DFT results

cubic HfOSe (space group P2₁3) / r2SCAN meta-GGA / Pugh's ductility index (B/G): 2.30 / longitudinal sound velocity v_L: 4.89 km/s / shear wave velocity: 2.57 km/s / mean acoustic wave velocity: 2.87 km/s / Debye temperature θ_D: 337 K / κ_L,min: 0.87 W/(m K)
CoRhZnAl (space group F-43m) / r2SCAN meta-GGA (remark: metallic, and in good metals electrons carry most of the heat) / Pugh's ductility index (B/G): 1.82 / longitudinal sound velocity v_L: 5.92 km/s / shear wave velocity: 3.33 km/s / mean acoustic wave velocity: 3.71 km/s / Debye temperature θ_D: 474 K / κ_L,min: 1.3 W/(m K)
monoclinic C₈H₂₀Cl₄N₂Pb (space group P2₁/c) / r²SCAN+rVV10 / Pugh's ductility index (B/G): 2.66 / longitudinal sound velocity v_L: 3.35 km/s / shear wave velocity: 1.67 km/s / mean acoustic wave velocity: 1.88 km/s / Debye temperature θ_D: 253 K / κ_L,min: 0.76 W/(m K)
tetragonal Al₄GaAu₃Sr₂ (space group P-4m2) / r2SCAN meta-GGA (remark: metallic, and in good metals electrons carry most of the heat) / Pugh's ductility index (B/G): 2.63 / longitudinal sound velocity v_L: 4.00 km/s / shear wave velocity: 2.01 km/s / mean acoustic wave velocity: 2.25 km/s / Debye temperature θ_D: 243 K / κ_L,min: 0.58 W/(m K)